Computed values

1. TiSiC2 in P3m1, (0001)-plane biaxial strain: +1.6%: DFT (PBEsol) energy difference ΔE with respect to the unstrained lattice 6.045 meV/atom, mean in-plane stress (negative in compression) 5.371 GPa